Calculated properties

1. SrAgGe3 (space group I4mm, tetragonal): DFT-r2SCAN formation energy -0.28 eV atom⁻¹
2. Mg4RhAg (space group P4/mmm, tetragonal): r2SCAN+SOC formation energy -0.29 eV atom⁻¹
3. HgCdSn2Sb4 (space group I-4, tetragonal): PET-OMat-S (machine-learned potential) formation energy 0.01 eV atom⁻¹
4. CuCd (space group Pnma, orthorhombic): DFT (LDA) formation energy 0.04 eV atom⁻¹
5. Ti4PSb3 (space group Cmmm, orthorhombic): DFT-r2SCAN formation energy -0.65 eV atom⁻¹
6. Ge3S5Te (space group P31m): r2SCAN+rVV10 formation energy -0.25 eV atom⁻¹
7. Tl4SiGe3P4 (space group Cm, monoclinic): rMS-RPBEl formation energy 0.19 eV atom⁻¹
8. WHfS2Se2 (space group R3m, rhombohedral): rev-vdW-DF2 (remark: doubtful: it includes the strain energy of another functional's geometry) formation energy -0.98 eV atom⁻¹
9. Sc2ZrIn (space group Pmmm, orthorhombic): WC (remark: doubtful: it includes the strain energy of another functional's geometry) formation energy -0.24 eV atom⁻¹
10. HfNbTi2N2 (space group Pm): DFT-PBEsol formation energy -1.31 eV atom⁻¹
11. A15 Nb3Si: AM05 formation energy -0.45 eV atom⁻¹
12. Sr2AgSb (space group R-3m, rhombohedral): DFT-PBEsol formation energy -0.70 eV atom⁻¹